a collision-limit estimate on r2SCAN-D4//PBE0-D3(BJ) run on gas-phase reaction YPh3 → YPh2 + Ph (remark: not checked against measurements) finished: log10 of an upper bound on the high-pressure rate constant in s⁻¹ (200 °C) = -15.0, log10 of an upper bound on the high-pressure rate constant in s⁻¹ (300 °C) = -8.9, log10 of an upper bound on the high-pressure rate constant in s⁻¹ (400 °C) = -4.7
a collision-limit estimate on PBE0-D3(BJ) run on gas-phase reaction SiCl2(OiPr)2 → SiCl2(OiPr) + OiPr (remark: not checked against measurements) finished: log10 of an upper bound on the high-pressure rate constant in s⁻¹ (200 °C) = -31.8, log10 of an upper bound on the high-pressure rate constant in s⁻¹ (300 °C) = -22.6, log10 of an upper bound on the high-pressure rate constant in s⁻¹ (400 °C) = -16.1
a collision-limit estimate on CCSD(T)//PBE0-D3(BJ) run on gas-phase reaction [In(OtBu)]2 → 2 In(OtBu) (remark: not checked against measurements) finished: log10 of an upper bound on the high-pressure rate constant in s⁻¹ (200 °C) = 3.3, log10 of an upper bound on the high-pressure rate constant in s⁻¹ (300 °C) = 6.2, log10 of an upper bound on the high-pressure rate constant in s⁻¹ (400 °C) = 8.2
a collision-limit estimate on CCSD(T)//PBE0-D3(BJ) run on gas-phase reaction SbMe2(OSiMe3) → SbMe2 + OSiMe3 (remark: not checked against measurements) finished: log10 of an upper bound on the high-pressure rate constant in s⁻¹ (200 °C) = -21.6, log10 of an upper bound on the high-pressure rate constant in s⁻¹ (300 °C) = -14.5, log10 of an upper bound on the high-pressure rate constant in s⁻¹ (400 °C) = -9.5
a collision-limit estimate on PBE0-D3(BJ) run on gas-phase reaction [Sr(NEt2)2]2 → 2 Sr(NEt2)2 (remark: not checked against measurements) finished: log10 of an upper bound on the high-pressure rate constant in s⁻¹ (200 °C) = -2.4, log10 of an upper bound on the high-pressure rate constant in s⁻¹ (300 °C) = 1.9, log10 of an upper bound on the high-pressure rate constant in s⁻¹ (400 °C) = 4.8
a collision-limit estimate on ωB97M(2)//PBE0-D3(BJ) run on gas-phase reaction Zr(OMe)4(NH2Me) → Zr(OMe)4 + MeNH2 (remark: not checked against measurements) finished: log10 of an upper bound on the high-pressure rate constant in s⁻¹ (200 °C) = 10.2, log10 of an upper bound on the high-pressure rate constant in s⁻¹ (300 °C) = 11.4, log10 of an upper bound on the high-pressure rate constant in s⁻¹ (400 °C) = 12.2
a collision-limit estimate on r2SCAN-D4//PBE0-D3(BJ) run on the gas-phase reaction Co(MeCp)(C4H6) → Co(MeCp) + butadiene, C4H6: butadiene (remark: not checked against measurements) finished: log10 of an upper bound on the high-pressure rate constant in s⁻¹ (200 °C) = -14.0, log10 of an upper bound on the high-pressure rate constant in s⁻¹ (300 °C) = -7.9, log10 of an upper bound on the high-pressure rate constant in s⁻¹ (400 °C) = -3.6
a collision-limit estimate on r2SCAN-D4//PBE0-D3(BJ) run on gas-phase reaction Rh(hfac)(CO)2 → Rh(CO)2 + hfac, hfac: hexafluoroacetylacetonato (remark: not checked against measurements) finished: log10 of an upper bound on the high-pressure rate constant in s⁻¹ (200 °C) = -26.2, log10 of an upper bound on the high-pressure rate constant in s⁻¹ (300 °C) = -17.8, log10 of an upper bound on the high-pressure rate constant in s⁻¹ (400 °C) = -11.9